1. CdHgTe2 (space group P3m1), -3% uniaxial strain along [11-20]: PET-OMAD-S (machine-learned potential) strain energy per atom 3.471 meV/atom, σ (uniaxial, tension positive) -1.084 GPa
2. wurtzite CuCl, -3% (0001) biaxial strain: PET-OMat-S (machine-learned potential) strain energy per atom 6.446 meV/atom, direction-averaged in-plane stress σip (positive for tension) -1.698 GPa
3. hexagonal Lu3CuS3Te2 (space group P-62m, No. 189), +1.5% (10-10) biaxial strain: MACE-MPA-0 (machine-learned potential) strain energy per atom 0.614 meV/atom, direction-averaged in-plane stress σip (positive for tension) 0.464 GPa
4. cubic double perovskite Sr2ZnMoO6, -3% (110) biaxial strain: PET-MAD-S 1.6 (machine-learned potential) strain energy per atom 20.38 meV/atom, direction-averaged in-plane stress σip (positive for tension) -9.194 GPa
5. tetragonal sodium zinc arsenide NaZnAs (space group P4/nmm, No. 129), +2.25% equibiaxial strain in (001), other strain components zero: LDA strain energy per atom 7.789 meV/atom, direction-averaged in-plane stress σip (positive for tension) 2.745 GPa
6. Pb4Mg4S7Se (space group Cm), -1% biaxial strain in the (100) plane: CHGNet 0.3.0 (machine-learned potential) (remark: doubtful: it relaxed to a cell whose proportions differ from the given one's by over 8%) strain energy per atom 0.270 meV/atom, direction-averaged in-plane stress σip (positive for tension) -0.150 GPa
7. trigonal InGa3Se3S (space group P3m1, No. 156), -1.6% (0001) biaxial strain: SevenNet-l3i5+D3(BJ) (machine-learned potential) strain energy per atom 4.210 meV/atom, direction-averaged in-plane stress σip (positive for tension) -1.710 GPa
8. trigonal yttrium lutetium fluoride YLu2F9 (space group P-3m1, No. 164), +1% uniaxial deformation along [11-20]: SevenNet-l3i5 (machine-learned potential) strain energy per atom 0.563 meV/atom, σ (uniaxial, tension positive) 1.256 GPa